DFT results

TaNb [#221] was studied in r²SCAN, where its formation energy per atom equals 0.00 eV atom⁻¹.

CaGa2O4 [P21/c] was studied in r²SCAN, where its formation energy per atom equals -2.46 eV atom⁻¹.

La5Ag2 [#15] (spin-paired calculation) was studied in r²SCAN, where its formation energy per atom equals -0.11 eV atom⁻¹.

Within HSE06+D3, CdSiP2 chalcopyrite is found to have a formation energy per atom of -0.25 eV atom⁻¹. In experiments on CdSiP2 (I-42d), the formation enthalpy is -108.8 kJ/mol.